crystal & functional & remark & result \\
\hline
Ca₂GeO₄(010) [Pnma]/ZrO₂(100) [P4₂/nmc] interface & r²SCAN+rVV10 & - & interfacial work of separation 1.65 J/m^2; minimum atom–atom distance between film and substrate 2.07 Å; interface dipole -0.643 eV \\
Ru(0001) [P6₃/mmc]/Y₂SiO₅(11-1) [C2/c] interface & r²SCAN+rVV10 & this method failed a lab check: work of separation & interfacial work of separation 1.28 J/m^2 \\
HoAs(100) [Fm-3m]/Ba₂ZnN₂(001) [I4/mmm] interface, fit 2 & r²SCAN+rVV10 & this method failed a lab check: work of separation & interfacial work of separation 0.621 J/m^2 \\
MgF₂(100) [P4₂/mnm]/PbZrO₃(011) [Pbam] interface & r²SCAN+rVV10 & - & interfacial work of separation 0.947 J/m^2; minimum atom–atom distance between film and substrate 2.01 Å; interface dipole 0.982 eV \\
P42/mnm MnF2(100) on R-3c Al2O3(01-12) & r²SCAN+rVV10 & - & interfacial work of separation 1.84 J/m^2; minimum atom–atom distance between film and substrate 1.75 Å; interface dipole 0.869 eV \\
RuAl(110) on ZrO2(001) (baddeleyite structure) & r²SCAN+rVV10 & this method failed a lab check: a work of adhesion's change between two substrates & interfacial work of separation 1.87 J/m^2; work of adhesion (limited to the metal's work of cohesion) 1.87 J/m^2; θ_c 108 ° \\
PtSi(100) [Pnma]/Cu(110) [Fm-3m] interface, fit 4 & r²SCAN+rVV10 & - & interfacial work of separation 3.29 J/m^2; minimum atom–atom distance between film and substrate 2.28 Å; contact potential difference Φ(PtSi) − Φ(Cu) 0.604 eV \\
Pnma BaI2(100) on Fdd2 TiP2S6(100) & r²SCAN+rVV10 & - & interfacial work of separation 0.220 J/m^2; minimum atom–atom distance between film and substrate 2.90 Å; interface dipole -0.128 eV \\
MgTiO₃(0001) [R-3]/InP(111)B [F-43m] interface, fit 2 & r²SCAN+rVV10 & - & interfacial work of separation 1.34 J/m^2; minimum atom–atom distance between film and substrate 2.10 Å; interface dipole -2.48 eV \\
PbTiO₃(110) [Pm-3m]/CuInSe₂(110) [I-42d] interface & r²SCAN+rVV10 & - & interfacial work of separation 0.972 J/m^2; minimum atom–atom distance between film and substrate 2.18 Å \\
Ti₂AlN(0001) [P6₃/mmc]/SnF₃(111) [Fm-3m] interface & r²SCAN+rVV10 & this method failed a lab check: work of separation & interfacial work of separation 3.79 J/m^2 \\
TaC(100) [Fm-3m]/SrBi₂O₄(100) [C2/m] interface & r²SCAN+rVV10 & this method failed a lab check: work of separation & interfacial work of separation 0.659 J/m^2 \\
ZrO₂(110) [Fm-3m]/K₂PtS₂(001) [Immm] interface & r²SCAN+rVV10 & - & interfacial work of separation 0.705 J/m^2; minimum atom–atom distance between film and substrate 2.46 Å; interface dipole 2.20 eV \\
CaF₂(111)/Re(0001) interface & r²SCAN+rVV10 & this method failed a lab check: a work of adhesion's change between two substrates & interfacial work of separation 0.560 J/m^2; work of adhesion (limited to the metal's work of cohesion) 0.559 J/m^2; θ_c 146 ° \\
W(111) [Pm-3n]/PdTe₂(0001) [P-3m1] interface & r²SCAN+rVV10 & - & interfacial work of separation 3.21 J/m^2; minimum atom–atom distance between film and substrate 2.65 Å; contact potential difference Φ(W) − Φ(PdTe₂) -0.341 eV \\
I4/mmm In(101) on F-43m BAs(111)B & r²SCAN+rVV10 & this method failed a lab check: work of separation & interfacial work of separation 1.47 J/m^2 \\
ZrSe₃(101) [P2₁/m]/InS(100) [Pnnm] interface & r²SCAN+rVV10 & - & interfacial work of separation 0.232 J/m^2; minimum atom–atom distance between film and substrate 2.62 Å; interface dipole -0.801 eV \\
Cu₂SnTe₃(121) [Imm2]/Mo₅Si₃(101) [I4/mcm] interface & r²SCAN+rVV10 & - & interfacial work of separation 2.48 J/m^2; minimum atom–atom distance between film and substrate 2.51 Å; contact potential difference Φ(Cu₂SnTe₃) − Φ(Mo₅Si₃) 0.562 eV \\
Fm-3m Th(100) on I4/mcm Ta2Ni(110) & r²SCAN+rVV10 & - & interfacial work of separation 3.65 J/m^2; minimum atom–atom distance between film and substrate 2.83 Å; contact potential difference Φ(Th) − Φ(Ta₂Ni) -0.391 eV \\
Sn(110) [I4₁/amd]/WSi₂(101) [I4/mmm] interface & r²SCAN+rVV10 & - & interfacial work of separation 1.99 J/m^2; minimum atom–atom distance between film and substrate 2.75 Å; contact potential difference Φ(Sn) − Φ(WSi₂) -0.643 eV \\
BaNiO₃(10-10) [P6₃/mmc]/BiTaO₄(010) [Pnna] interface & r²SCAN+rVV10 & - & interfacial work of separation 1.38 J/m^2; minimum atom–atom distance between film and substrate 2.53 Å; interface dipole -0.996 eV \\
F-43m ErNiSb(110) on I-42d CuGaS2(110) & r²SCAN+rVV10 & - & interfacial work of separation 1.44 J/m^2; minimum atom–atom distance between film and substrate 2.26 Å; interface dipole -1.28 eV \\
IrO₂(100) [P4₂/mnm]/Ag₂O₃(010) [Fdd2] interface & r²SCAN+rVV10 & this method failed a lab check: work of separation & interfacial work of separation 3.13 J/m^2 \\
Pa-3 RuTe2(100) on Fd-3m Ge(100) & r²SCAN+rVV10 & - & interfacial work of separation 1.44 J/m^2; minimum atom–atom distance between film and substrate 2.57 Å; interface dipole 0.00664 eV \\